{"formula": "α-cristobalite SiO2(101) at a hydroxyl coverage of 4.9 nm⁻² (one OH per silanol Si)", "case": "reaction Ge-O-H* + SiCl4 → Ge-O-SiCl3* + HCl (next cycle's ligand exchange; following O-H* + GeCl4 → O-GeCl3* + HCl and then O-GeCl3* + H2O → O-GeCl2(OH)* + HCl and then O-GeCl2(OH)* + H2O → O-GeCl(OH)2* + HCl and then O-GeCl(OH)2* + H2O → O-Ge(OH)3* + HCl; the grafted Ge is bonded to one O of the surface), periodic cell with a 1.63 nm² cross section", "xc": "RPBE//r2SCAN+rVV10", "remark": "not checked against measurements", "adsorption energy before reaction (negative if bound) [eV]": 0.25, "reaction energy (from the separated reactants to the separated products) [eV]": 0.10, "reaction energy (from the separated reactants to the separated products, at the best site found) [eV]": 0.11, "reaction energy (from the separated reactants to the adsorbed products, before desorption) [eV]": 0.11, "desorption energy of the gaseous product [eV]": 0.00}